DFT-PBE predicts that Al5NbC6 (space group C2/m) has an avg. distance from Al to its 6 NNs of 2.152 Å. DFT-PBE gives YScAlN3 (space group Pmmm) an avg. distance from Al to its 6 NNs of 2.210 Å. DFT-PBE gives AlInP6O18 (space group P1, no. 1) an avg. distance from Al to its 6 NNs of 1.905 Å. DFT-PBE predicts that the tungsten aluminum nitride WAlN2 (space group Cm, no. 8) has an avg. distance from Al to its 6 NNs of 2.081 Å. DFT-PBEsol predicts that Sc4In4AlGaN10 (space group Pm, no. 6) has an avg. distance from Al to its 6 NNs of 2.143 Å and an avg. distance from Ga to its 6 NNs of 2.182 Å. DFT-PBE gives the aluminum indium tungsten oxide Al5InWO12 (space group P1, no. 1) an avg. distance from Al to its 6 NNs of 1.980 Å. DFT-r2SCAN predicts that ScAlN2 (space group Cm) has an avg. distance from Al to its 6 NNs of 2.097 Å. DFT-r2SCAN predicts that ordered Al0.5In0.5N (space group P2/m, no. 10) has an avg. distance from Al to its 6 NNs of 2.123 Å. DFT-PBE gives YScAlInN4 (space group Pmm2) an avg. distance from Al to its 6 NNs of 2.279 Å.